Simulation summary

Crystal; Space group; Case; Method; Result
Zr4N; Cmmm; -; MACE-MPA-0 (machine-learned potential); lowest Γ-point phonon frequency excluding acoustic modes (imaginary reported as negative) 31.74 cm-1
Mg2TaN3; C2/m; -; DFT-PBEsol; "lowest Γ-point phonon frequency excluding acoustic modes (imaginary reported as negative) 51.78 cm-1; average ε_∞ 8.258; static refractive index n(0) averaged over directions 2.874"
K3In2Cl5; I4/mmm; on the lattice of K3In2Br5; DFT (r2SCAN); "lowest Γ-point phonon frequency excluding acoustic modes (imaginary reported as negative) -53.22 cm-1; average ε_∞ 3.006; static refractive index n(0) averaged over directions 1.734"
Mg3YPd4; P4/mmm; -; PET-OMAD-S (machine-learned potential); lowest Γ-point phonon frequency excluding acoustic modes (imaginary reported as negative) 59.06 cm-1